Calculated properties

formula	space group	case	method	remark	result
AuLiO2Te2Y2	P-4m2	[100] axis strained uniaxially by +0.8%	PET-OMat-S (machine-learned potential)	-	minimum optical phonon frequency ω_min at the Γ point (imaginary modes negative) 20.16 1/cm
AgPd2Sr2	Immm	sheared by +1.5% between the [010] and [100] axes	MACE-MPA-0 (machine-learned potential)	-	strain energy Es 0.516 meV atom⁻¹; shear stress 0.439 GPa
AgCo2Zr2	Immm	(001)-plane biaxial strain: +1.5%	PET-OMat-S (machine-learned potential)	without LO-TO splitting	highest Γ-point phonon frequency 253 1/cm
Ag2BaSn2	I4/mmm	(100)-plane biaxial strain: +0.75%	HSE06	-	D(E) averaged from about 0.2 eV below to about 0.2 eV above EF 0.341 states/eV per atom; strain energy Es 0.908 meV atom⁻¹; avg. in-plane stress (+ = tension) 0.743 GPa
Pd2In	R3m	-	BEEF-vdW	-	average volume per atom 18.2 Å3/atom
ordered In0.75Al0.25P	Pm	-	r²SCAN	-	minimum optical phonon frequency ω_min at the Γ point (imaginary modes negative) 55.63 1/cm
ordered Ga0.4Al0.6P0.4Sb0.6	R3m	1.5 GPa	HSE06	-	minimum optical phonon frequency ω_min at the Γ point (imaginary modes negative) 38.50 1/cm
Ag2AsCuTe4	I-4	(110)-plane biaxial strain: +1%	PET-OMAD-S (machine-learned potential)	without LO-TO splitting	highest Γ-point phonon frequency 192 1/cm